Calculated properties

MoP2 in Cmc21, Pd substituting for Mo, 1 in 12
functional: DFT (r2SCAN)
substitution energy: 2.29 eV

K2MnCl4Br2 in I4/mmm, Re substituting for Mn, 1 in 4
functional: DFT (PBEsol)
substitution energy: 1.40 eV

Ga4Al4Te3Se5 in P3m1, Sb substituting for Se (site 2 of 5), 1 in 20
functional: MACE-MPA-0+D3(BJ) (machine-learned potential)
substitution energy: 1.85 eV

HfNiAuAl in P3̄m1, No. 164, Ta_Hf center, 1 in every 8 substituted
functional: MACE-MPA-0 (machine-learned potential)
substitution energy: 1.11 eV

WAl₄ in Cm, No. 8, Ge_Al center (site 2 of 7), 1 in every 24 substituted
functional: MACE-MPA-0 (machine-learned potential)
substitution energy: 0.66 eV

InAl₅N₄As₂ in R3, No. 146, B_Al center (site 2 of 3), 1 in every 10 substituted
functional: DFT (r2SCAN)
substitution energy: 3.22 eV

6H-SiC in P6₃mc, No. 186, O_C center (site 3 of 3), 1 in every 24 substituted
functional: r2SCAN+D3(BJ)
remark: doubtful: the cell, or its vacuum, may be too small for this result
substitution energy: -0.31 eV

HfZrNbN₃ in P6̄m2, No. 187, W_Hf center, 1 in every 8 substituted
functional: MS-B86bl
remark: doubtful: it includes the strain energy of another functional's geometry
substitution energy: 3.54 eV

D03 Fe₃Al, Pd_Al center, 1 in every 8 substituted
functional: DFT (PBEsol)
substitution energy: 1.51 eV

zinc-blende InAs in F4̄3m, No. 216, C_As center, 1 in every 16 substituted
functional: PBEsol+D3(BJ)
remark: doubtful: it includes the strain energy of another functional's geometry
substitution energy: 2.87 eV

Ba₄HfO₆ in R3̄c, No. 167, La_Ba center (6-fold site), 1 in every 16 substituted
functional: DFT (PBEsol)
remark: doubtful
substitution energy: -0.40 eV

LaY₂AlC in P2/m, No. 10, Zr_La center, 1 in every 6 substituted
functional: WC
remark: doubtful: it includes the strain energy of another functional's geometry
substitution energy: -0.72 eV